DFT results

We ran r2SCAN meta-GGA on a (1 1 -2)-oriented monoclinic ThFeGe2 surface in P21/m and found that its surface formation energy is 1.05 J/m^2.

When the (1 1 0) surface of monoclinic magnesium sulfate (MgSO4) in C2/m is calculated with r2SCAN+rVV10, the surface formation energy is 0.43 J/m^2.

We ran DFT (PBEsol) on the (210) surface of FeB-type YPt in Pnma and found that its surface formation energy is 1.21 J/m^2.

We ran r2SCAN+D4 on a (1 1 0)-oriented monoclinic BiHgO2Cl surface in C2/c and found that its surface formation energy is 0.43 J/m^2.

We ran DFT (PBEsol) on a (1 1 0)-oriented tetragonal Mg2Zr3N5 surface in I4/mmm and found that its surface formation energy is 1.37 J/m^2.

When the (0001) surface of LuInSe2 in R-3m is calculated with r2SCAN+rVV10 (remark: may be polar), the surface formation energy is 0.66 J/m^2.

We ran r2SCAN+rVV10 on the (01-13) surface of Cs2Ag in P-3m1 and found that its surface formation energy is 0.13 J/m^2.

We ran DFT (PBEsol) on a (1 1 1)-oriented cubic PtAlSi surface in F-43m and found that its surface formation energy is 1.30 J/m^2.

When a (1 0 1)-oriented tetragonal MgIr2O6 surface in P42/mnm is calculated with r2SCAN meta-GGA, the surface formation energy is 1.72 J/m^2.

When a (10-10)-oriented trigonal Ga4Sb3As surface in P3m1 is calculated with r2SCAN+rVV10, the surface formation energy is 0.58 J/m^2.

When a (10-14)-oriented trigonal In2TiWB4O6N4 surface in P312 is calculated with r2SCAN meta-GGA (remark: may be polar), the surface formation energy is 0.96 J/m^2.

When a (3 1 2)-oriented tetragonal ScTi2Ru4Bi surface in I4/mmm is calculated with DFT (PBEsol), the surface formation energy is 2.09 J/m^2.

We ran DFT (PBEsol) on the (1 1 2) surface of tetragonal titanium diboride (TiB2) in I41/amd and found that its surface formation energy is 3.51 J/m^2.

We ran r2SCAN meta-GGA on a (1 3 -1)-oriented monoclinic MoAlSi surface in C2 and found that its surface formation energy is 2.04 J/m^2.

When a (10-14)-oriented rhombohedral Mn3FeCo4Sb2 surface in R-3m is calculated with r2SCAN meta-GGA, the surface formation energy is 1.96 J/m^2.

When the (103) surface of CdBeSiS4 in I-4 is calculated with r2SCAN+rVV10 (remark: may be polar), the surface formation energy is 0.78 J/m^2.

When a (10-11)-oriented rhombohedral Ta20N19 surface in R-3m is calculated with r2SCAN meta-GGA, the surface formation energy is 2.98 J/m^2.

We ran r2SCAN+rVV10 on a (0001)-oriented rhombohedral Te4O9 surface in R-3 and found that its surface formation energy is 0.27 J/m^2.

We ran r2SCAN+rVV10 on a (0 1 1)-oriented triclinic Hf2Zr4SiBr12 surface in P-1 and found that its surface formation energy is 0.26 J/m^2.

We ran r2SCAN+rVV10 on a (1 0 -1)-oriented triclinic Hg10GeTcSe4S8 surface in P1 and found that its surface formation energy is 0.29 J/m^2.

When a (0 1 0)-oriented monoclinic La2AlRuO6 surface in P21/c is calculated with r2SCAN meta-GGA, the surface formation energy is 1.38 J/m^2.

When a (0 0 1)-oriented tetragonal ScFe4Co3 surface in P4/mmm is calculated with r2SCAN meta-GGA, the surface formation energy is 1.85 J/m^2.

When a (2 1 1)-oriented tetragonal Mo2ZnSi2 surface in P4/mbm is calculated with r2SCAN meta-GGA, the surface formation energy is 1.74 J/m^2.

When a (0 1 0)-oriented clinopyroxene CaMnSi2O6 surface is calculated with r2SCAN+U, the surface formation energy is 0.96 J/m^2.

When a (11-20)-oriented rhombohedral LiCd12Zn3HTe15 surface in R3m is calculated with r2SCAN meta-GGA, the surface formation energy is 0.20 J/m^2.

We ran r2SCAN meta-GGA on a (1 0 0)-oriented triclinic Ca15Sc(BO3)(SeO3)15 surface in P1 (remark: may be polar) and found that its surface formation energy is 0.43 J/m^2.

When a (0 0 1)-oriented tetragonal SrTa18Mo16As4 surface in P4/mmm is calculated with r2SCAN+rVV10, the surface formation energy is 0.87 J/m^2.

We ran r2SCAN meta-GGA on a (01-13)-oriented trigonal Ge4Si4B9As8N9 surface in P3m1 (remark: perhaps lowered by a distortion) and found that its surface formation energy is 1.06 J/m^2.

We ran r2SCAN meta-GGA on a (1 1 1)-oriented orthorhombic AcNiC2 surface in Amm2 (ISPIN = 1) and found that its surface formation energy is 1.02 J/m^2.

We ran r2SCAN meta-GGA on a (3 1 2)-oriented tetragonal InGa4Sb5 surface in I-4 and found that its surface formation energy is 0.53 J/m^2.

When a (1 0 -1)-oriented monoclinic K2YBiTe4 surface in P2/m is calculated with r2SCAN+rVV10, the surface formation energy is 0.37 J/m^2.

When a (1 0 0)-oriented cubic HfAuIn surface in F-43m is calculated with DFT (PBEsol), the surface formation energy is 1.85 J/m^2.